Calculated properties

With LDA, we obtain for a neutral P vacancy (site 1 of 2) in BaCdP2O7 [P-1] (44-atom cell, from the pure elements) (remark: doubtful: it includes the strain energy of another functional's geometry) a formation enthalpy of 10.5 eV.

With GGA-PBEsol, we obtain for Mg<sub>2</sub>V<sub>3</sub>O<sub>8</sub> [#12] a volume per atom of 10 Å³ per atom.

Calculations on the (0001) face of Sn<sub>2</sub>Se<sub>3</sub> [#167] (d<sub>slab</sub> = 9.7 Å) with r2SCAN+D3(BJ) (remark: doubtful: it includes the strain energy of another functional's geometry) yield a surface energy γ of 0.2 J m⁻².

Calculations on NbMoS2Se2 [Imm2] with r2SCAN+rVV10 yield a unit-cell parameter a of 3.322 Å, a b lattice parameter of 25.37 Å and a cell length c of 5.751 Å.

Calculations on Ti4AuSbN2 [P-6m2] with r2SCAN+SOC yield a density of states N(E) averaged over approximately E<sub>F</sub> ± 0.4 eV of 0.665 states/eV per atom.

Calculations on Ti<sub>5</sub>Si<sub>3</sub>N [#193] with r²SCAN yield a unit-cell parameter a of 7.401 Å and a cell length c of 5.152 Å.

With GGA-PBEsol, we obtain for the (110) face of TiAgZnIn [#99] (d<sub>slab</sub> = 4.2 Å) a surface energy γ of 1.2 J m⁻².

Calculations on CaMgPH [#129] with HSE06 yield a unit-cell parameter a of 4.074 Å, a cell length c of 8.419 Å, a volumetric mass density of 2.290 g cm⁻³, an average nearest-neighbor distance ⟨d<sub>NN</sub>⟩ of 2.450 Å and a mean nearest-neighbour (NN) distance of calcium for a coordination number of 4 of 2.340 Å.

With r²SCAN, we obtain for a substitutional Mn impurity at the Sn site (site 2 of 2) in FeSn<sub>2</sub> [#69] (site fraction 1/24) a density of states N(E) averaged over approximately E<sub>F</sub> ± 0.4 eV of 0.403 states/eV per atom, a spin polarisation in the vicinity of the Fermi level of 2.22 %, a total magnetic moment per cell of 4.307 μ_B and a largest single-site spin moment (m<sub>max</sub>) of 4.059 μ_B.

Calculations on Sn<sub>2</sub>Te<sub>5</sub> [#12] with SevenNet-l3i5 (machine-learned potential) yield a Voigt–Reuss–Hill shear modulus of 7.05 GPa, a Young's modulus E in the Hill approximation of 18.80 GPa, a VRH Poisson's ratio of 0.333, a v<sub>L</sub> (polycrystal) of 2.173 km/s, a transverse wave speed c<sub>T</sub> in a polycrystalline solid of 1.088 km/s and a Θ<sub>D</sub> (elastic) of 111.2 K.

With TM, we obtain for the (010) face of ZrMoGe [#62] (d<sub>slab</sub> = 7.1 Å) a density of states N(E) averaged over approximately E<sub>F</sub> ± 0.2 eV of 0.600 states/eV per atom.

Calculations on the (100) surface of CaInO2Cl [C2/m] (16.2 Å film) with r²SCAN yield an electron affinity χ of 4.1 eV.

With HISS, we obtain for the (010) face of Tl<sub>2</sub>HfSe<sub>3</sub> [#11] (d<sub>slab</sub> = 5.9 Å) a computed minimum direct band gap of 2.488 eV.

Calculations on ordered CaSn<sub>0.75</sub>Ge<sub>0.25</sub>N<sub>2</sub> [#166] with HSE06 yield a computed maximum bandgap in the neighbourhood of the Fermi energy of 2.558 eV and a computed ε(lowest unoccupied) − ε(highest occupied) of 2.558 eV.

Calculations on ZrTaAg [P4/nmm] with r²SCAN yield an E<sub>form</sub> of -0.1 eV/atom.

Calculations on a substitutional K impurity at the Hf site in HfNi<sub>2</sub>Si<sub>2</sub> [#139] (site fraction 1/5) with GGA-PBEsol yield a density of states N(E) averaged over approximately E<sub>F</sub> ± 0.4 eV of 0.592 states/eV per atom.

Calculations on ordered Zn<sub>0.2</sub>Cd<sub>0.8</sub>Se<sub>0.4</sub>S<sub>0.6</sub> [#5] with GGA-PBEsol yield a direction-averaged hole mass m<sub>h</sub> (harmonic mean) of 0.234 m_e, a median optical transition energy of 5.157 eV and a mixing enthalpy with respect to I-4 ZnCd<sub>4</sub>Se<sub>5</sub> and I-4 ZnCd<sub>4</sub>S<sub>5</sub> of 3.631 meV/atom.

Calculations on the (11-20) face of ordered Cd<sub>0.6</sub>Hg<sub>0.2</sub>Zn<sub>0.2</sub>S [#160] (d<sub>slab</sub> = 4.1 Å) with HSE06 yield a valence band maximum below the vacuum level of 6.5 eV.

With N12, we obtain for the (110) face of ScGa<sub>2</sub>N<sub>3</sub> [#36] (d<sub>slab</sub> = 9.7 Å) a computed minimum direct band gap of 2.311 eV.

With r2SCAN+SOC, we obtain for a substitutional Hf impurity at the Sc site in ScCu<sub>2</sub>Al<sub>3</sub> [#191] (Hf doping level: 25%) (remark: doubtful: the k-mesh, or the interpolation on it, may be too coarse) a density of states N(E) averaged over approximately E<sub>F</sub> ± 0.4 eV of 0.289 states/eV per atom.

With r²SCAN, we obtain for a neutral Cd vacancy (site 4 of 5) in Cd5Zn2STe6 [P1] (28-atom cell, from the pure elements) a formation enthalpy of 2.8 eV.

Calculations on Ga substituting for Cu in FePt6Cu [P4/mmm] (1 in 4) with GGA-PBEsol yield a substitution energy E<sub>sub</sub> of -1.2 eV.

Calculations on the (110) face of TiRuFeGe [#216] (d<sub>slab</sub> = 4.2 Å) with LDA (remark: doubtful) yield a work function φ of 4.5 eV.

Calculations on Ga<sub>5</sub>N<sub>2</sub>P<sub>2</sub>Sb [#160] with GGA-PBEsol yield a lowest zone-center optical phonon frequency (negative if imaginary) of 29.92 cm-1.